Simulation summary

According to r2SCAN+rVV10 with independent particles and HSE06's gap, at 589 nm, monoclinic CaAuCl$_3$ [P2/m, monoclinic] (gap: HSE06, wavelength: 589, thickness: 500) has a refractive index at 589 nm, if that lies below the direct gap of 1.81 and a birefringence at 589 nm, if that lies below the direct gap of 0.186. At the phonons alone in PBEsol, at 300 K level, hexagonal HfBeSi [P6$_3$/mmc, hexagonal] shows a mean free path of electrons at 300 K of 31.2 nm. According to r2SCAN+rVV10, for the best-conducting or the mean polarisation, cubic Ba$_2$CdTe [Fm$\bar{3}$m, cubic] has an energy of the lowest plasmon for the best-conducting or the mean polarisation of 2.03 eV. According to r2SCAN, of the electrons alone, at long wavelengths, hexagonal sodium peroxide (Na$_2$O$_2$) [P$\bar{6}$2m, hexagonal] has a refractive index of 1.536 and a birefringence of 0.162. According to PBEsol, rhombohedral Ti$_2$Ga$_6$SiC [R$\bar{3}$m, rhombohedral] has a magnetic moment of 0.0 μB/atom. According to phonons alone in r2SCAN, at 300 K, La2Ni2Zn [Immm] has a mean free path of electrons at 300 K in r2SCAN of 2.5 nm. According to r²SCAN, ScZrMoTc3 [R3m] has a magnetic moment of 0.0 μB/atom. According to r²SCAN, Ba2HgBr6 [R-3] has a formation energy of -1.8 eV/atom.